{"compound": "melt-quenched amorphous Si0.69La0.21Al0.1O1.845", "method": "r²SCAN+rVV10", "remark": "a learned potential made the glass; this method failed its lab check; its conductivities tend to be low", "AF thermal conductivity at 600 K [W/(m K)]": 0.881}
{"compound": "melt-quenched amorphous Ge38S8Se54", "method": "r²SCAN+rVV10", "remark": "a learned potential made the glass; this method failed its lab check; its conductivities tend to be low", "AF thermal conductivity at 600 K [W/(m K)]": 0.181}